First-principles data

| formula | symmetry | functional | result |
|---|---|---|---|
| HfZr2Bi3 | Cmcm | r2SCAN+rVV10 | 5d-projected electron count per Hf site in the occupied bands 3.1; DOS-weighted average of E − E_F over occupied Hf 5d states -1.75 eV; 4d-projected electron count per Zr site in the occupied bands 3.1; DOS-weighted average of E − E_F over occupied Zr 4d states -1.68 eV; 6s-projected electron count per Bi site in the occupied bands 1.6; DOS-weighted average of E − E_F over occupied Bi 6s states -11.16 eV |
| CuCrRhSe4 | Imma | r2SCAN | absolute value of the nuclear quadrupole coupling constant of chromium 2.20 MHz; position of the highest-frequency peak in the chromium NQR spectrum 1.13 MHz; rhodium electric field gradient (V_zz) 2.31 ×10²¹ V/m²; η_Q(Rh) 1 |
| lanthanum oxide | R-3c | r2SCAN | absolute value of the nuclear quadrupole coupling constant of oxygen 0.670 MHz; position of the highest-frequency peak in the oxygen NQR spectrum 0.181 MHz |
| Y5Ag2Te | I4/mcm | r2SCAN | atomic volume 27.1 Å³/atom |